Simulation summary

Q: What does PBE give for CuAu-ordered Ga₀.₅Al₀.₅As?
A: The volume is 23.7 Å³/atom.

Task: estimate the PBEsol result for GaAlO₃ in No. 161 (P = 2.5 GPa).
Answer: mean electron effective mass 0.34 m_e

Task: estimate the HSE06@PBE result for Pb₂Hg₂S₃Se in No. 156 (cell parameters taken from Pb₂Cd₂S₃Se) (remark: doubtful: the step to a band edge, which was taken from another method's bands, may not hold here).
Answer: theoretical band gap 1.06 eV

Task: estimate the PET-OMat-S (machine-learned potential) result for brannerite-type CdV2O6 in C2/m (+3% biaxial strain in the (010) plane).
Answer: energy relative to the unstrained cell 5.758 meV/atom and mean in-plane stress, positive in tension 1.812 GPa

Q: What does PET-OMat-S (machine-learned potential) give for In₃AlAs₃Bi in No. 160?
A: The formation energy is -0.14 eV/atom.

Q: What does SevenNet-l3i5 (machine-learned potential) give for SrCd₂CO in No. 156?
A: The lowest optical phonon at the zone centre (negative if imaginary) is 37.36 cm⁻¹.

Q: What does PBE+D3(BJ) give for ZnSnO2 in P4mm (on the lattice of CdSnO2)?
A: The mean distance to the nearest neighbour is 2.096 Å and the mean distance from the Zn site to its 4 nearest neighbours is 2.041 Å.

Q: What does GLLB-SC give for aluminum orthophosphate (AlPO₄) in No. 113?
A: The theoretical band gap is 6.57 eV.
Experiment gives AlPO4 (phase not stated) an optical gap of 8.1 eV.

Q: What does GLLB-SC give for In₂AlGaO₆ in No. 146 (+2.25% shear, axes [11̄00] and [0001])?
A: The theoretical band gap is 4.28 eV.

Task: estimate the PBE+D3(BJ) result for 1T-hafnium(IV) selenide (+2.4% shear, axes [112̄0] and [0001]).
Answer: energy relative to the unstrained cell 0.622 meV/atom and shear stress 0.361 GPa

Q: What does PBEsol give for ordered Zr₀.₂₅Ti₀.₇₅O₂ in No. 6 (uniaxially strained by -1% along [100])?
A: The theoretical band gap is 3.01 eV.

Q: What does GW (G₀W₀@PBE) give for tetragonal hafnium dioxide?
A: The theoretical band gap is 6.35 eV.
As measured, HfO2 (phase not stated) has a band gap of 6.0 eV (gate dielectric).

Task: estimate the LDA result for Al₂SbF in No. 187.
Answer: theoretical band gap 0.00 eV

Q: What does PBEsol give for Pt₃NiGe₂Si₂ in No. 6 (+3% shear, axes [010] and [100])?
A: The density of states within about 0.2 eV of the Fermi level is 0.284 states/eV per atom, the energy relative to the unstrained cell is 3.247 meV/atom and the shear stress is 2.333 GPa.

Q: What does SevenNet-l3i5 (machine-learned potential) give for Ni₃Sb₂PCl in No. 5 (-3% strain along the [001] axis, no transverse cell relaxation)?
A: The energy relative to the unstrained cell is 5.305 meV/atom and the uniaxial stress, positive in tension is -3.440 GPa.

Task: estimate the PBE result for Nb₄WC₂N₃ in No. 187.
Answer: density of states within about 0.2 eV of the Fermi level 0.357 states/eV per atom

Task: estimate the r2SCAN result for Al₂AsBi in No. 115 (remark: without LO-TO splitting).
Answer: highest zone-center phonon frequency 350 cm-1

Task: estimate the LDA result for NaCaP in No. 189 (remark: doubtful: it includes the strain energy of another functional's geometry).
Answer: formation energy -0.85 eV/atom

Q: What does PET-OMat-S+D3(BJ) (machine-learned potential) give for Ga₃AlP₂As₂ in No. 38 (uniaxially strained by -1.2% along [010])?
A: The energy relative to the unstrained cell is 1.087 meV/atom and the uniaxial stress, positive in tension is -1.405 GPa.

Q: What does r2SCAN give for NiAg₁₁Sn₃Sb in No. 6 (biaxial ε_∥ = -1%, (100) plane)?
A: The longest distance from Sb to its first shell of neighbours is 3.328 Å and the strain normal to the (100) plane is 1.530 %.

Task: estimate the PBEsol result for ordered Si₀.₅Ge₀.₅ in No. 186 (biaxial ε_∥ = -4.5%, (0001) plane).
Answer: energy relative to the unstrained cell 58.73 meV/atom and mean in-plane stress, positive in tension -10.21 GPa

Task: estimate the PBEsol result for YTe in P-6m2.
Answer: density of states within about 0.2 eV of the Fermi level 1.321 states/eV per atom and mean Fermi velocity 2.726 10⁵ m/s

Q: What does WC+SOC give for RuNi in No. 123 (+1.5% shear, axes [001] and [100])?
A: The theoretical band gap is 0.00 eV.

Task: estimate the PET-OMat-S (machine-learned potential) result for MnPt₂Ni₉ in No. 65.
Answer: volume 11.9 Å³/atom